DFT results

CoNiCu2Al6 (P3m1), Au substituting for Cu (next to 8 Al and 3 Co), 1 in 6 by GGA-PBEsol -> DOS near EF (about ±0.4 eV) 0.237 states/eV per atom
Pt2Au (C2/c) by optB88-vdW -> DOS near EF (about ±0.4 eV) 1.198 states/eV per atom